Calculated properties

r2SCAN run on Sr₃MoO₆ [No. 148], scandium substituting for strontium (ScSr), substitution level 1/12 finished: energy of substitution = -0.7 eV
optB86b-vdW run on LiSrBi [No. 62], barium substituting for strontium (BaSr), substitution level 1/8 (remark: doubtful: it includes the strain energy of another functional's geometry) finished: energy of substitution = 0.0 eV
HSE06 run on Ge₇S₃SeTe₃ [No. 1], tin substituting for germanium (SnGe) (site 3 of 7), substitution level 1/14 (remark: doubtful: it includes the strain energy of another functional's geometry) finished: energy of substitution = -0.2 eV
vdW-DF2 run on Pt₂S₂SeTe [No. 11], bromine substituting for sulfur (BrS) (site 1 of 2), substitution level 1/8 (remark: doubtful: it includes the strain energy of another functional's geometry) finished: energy of substitution = 0.3 eV
r2SCAN run on WGe₂ [No. 139], platinum substituting for tungsten (PtW), substitution level 1/9 finished: energy of substitution = 1.0 eV
r2SCAN run on HgZn₆S₅Se₂ [No. 8], nitrogen substituting for sulfur (NS) (site 1 of 5), substitution level 1/15 finished: energy of substitution = 3.3 eV
r2SCAN run on In₄GaAl₃P₈ [No. 8], tin substituting for aluminum (SnAl) (site 2 of 2), substitution level 1/6 finished: energy of substitution = 2.4 eV
HSE06 run on CaGeO3 wollastonite [P-1], Sc substituting for Ca (site 3 of 3), 1 in 6 finished: energy of substitution = 1.3 eV